compound  space group  case  functional  remark  result
low-density amorphous InGaZnO$_{4}$ (5.53 g/cm³)  -  O atom (bonded to 2 In and 1 Ga; 3.32 Å from the defect) at an O vacancy holding one H (charge -1; as H on metal; the missing O was bonded to 2 In and 1 Ga; nearest metals Ga at 2.0 Å, In at 2.6 Å, In at 2.9 Å, Ga at 2.9 Å and Zn at 3.3 Å)  r2SCAN meta-GGA  such values missed their lab check; a learned potential made the glass; metals trap two of the electrons, and in HSE06 such forms are almost never as stable as charge +1  quadrupole coupling C_Q of ¹⁷O 5.31 MHz; field-gradient asymmetry η 0.48
bare (0001)-oriented ruthenium surface  -  ordered monolayer of the amine C12H27N (R-NH2 → RNH2*, R = dodecyl), areal density 4.54 nm⁻², 2-molecule supercell  rev-vdW-DF2  this kind of calculation missed its lab check  monolayer thickness (from the uncoated surface's top atom to the molecules', not counting H) 14.1 Å
α-cristobalite SiO$_{2}$ (101) with silanol number α$_{OH}$ = 4.9 nm⁻² (single silanols)  -  Hf atom (in C10H10ClHf; bonded to Cl and 10 C, and to O of the surface) of the adsorbed product of the step O-H* + HfCp2Cl2 → O-Hf(C5H5)2Cl* + HCl, coverage 0.61 × 10¹⁴ cm⁻²  HSE06 ΔSCF on r²SCAN+rVV10 geometries  not checked against measurements; the product may have lower forms; less sure for a transition metal in a compound  core-level Hf 4f7/2 binding-energy shift (relative to Hf bonded to 2 Cl and 10 C in gaseous HfCp2Cl2) 0.15 eV
t-HfO$_{2}$:Nd (P42/nmc) with 18.8% Nd on the cation sublattice and 4.69% charge-compensating V_O on the O sublattice  -  relaxed lattice parameters and positions (zero stress), one Hf$_{26}$Nd$_{6}$O$_{61}$ SQS, no configurational averaging  r²SCAN+rVV10  the tetragonal cell is distorted, and is tetragonal only on average; nearer to cubic than to tetragonal  effective coordination number of Nd 7.4; mean bond length of Nd 2.405 Å; effective coordination number of Hf 6.5; mean bond length of Hf 2.132 Å; effective coordination number of O 3.3; mean bond length of O 2.159 Å
wurtzite ZnO with Mg on 16.7% of the cation sites  -  (0001) film at +1% biaxial strain, one quasi-random Zn40Mg8O48 cell  DFT-LDA  the same calculation in HSE06 missed its lab check  computed band gap (counting any defect levels) 1.2 eV
Ni2Si  Pnma  interstitial Ni  DFT (PBEsol)  the same calculation in r2SCAN missed its lab check on diffusion in compounds  migration barrier (along a) 0.33 eV; activation energy of diffusion, formation plus migration (along a, stoichiometric crystal at 300 °C) 3.65 eV; migration barrier (along b) 0.33 eV; activation energy of diffusion, formation plus migration (along b, stoichiometric crystal at 300 °C) 3.65 eV; migration barrier (along c) 0.38 eV; activation energy of diffusion, formation plus migration (along c, stoichiometric crystal at 300 °C) 3.70 eV
4H-SiC  P6$_{3}$mc, No. 186  S$_\text{C}$, 4H polytype, charge 0, on the C site with 4 Si at 1.88 to 1.90 Å, atom: Si with 3 C at 1.85 Å, 1 S at 2.49 Å and 3 Si at 2.51 to 2.53 Å, 2.5 Å from the defect  HSE06 ΔSCF on r²SCAN geometries  such values missed their lab check; the frozen core may make Si's shifts 10 to 20% too large  core-level Si 2p binding-energy shift (relative to the same site in the perfect crystal) -1.14 eV; core-level Si 2p binding-energy shift (relative to the mean over Si's sites in the perfect crystal) -1.16 eV
unsupported (100) nanosheet comprising 5 cationic layers of orthorhombic Pca21-ZrO$_{2}$  -  polar axis along c, clean surfaces  r²SCAN+rVV10  not checked against measurements; it may have no barrier to the lower form; only metastable  mean cation Bader charge in cation layer 1 (counted from the surface, mean of both faces) 2.60 e; mean cation Bader charge in cation layer 2 (counted from the surface, mean of both faces) 2.67 e; mean cation Bader charge in cation layer 3 (counted from the surface, mean of both faces) 2.68 e